CaO₂ [Pa3̄, #205]; DFT (LDA); volume: 12.5 Å³/atom
FeAs₂ [I4/mcm, #140]; DFT-HSE06; calculated band gap: 0.00 eV; vs lab value: FeAs2 (phase not stated): band gap 0.2 eV (300 to 550 K, thermal gap, resistivity vs temperature)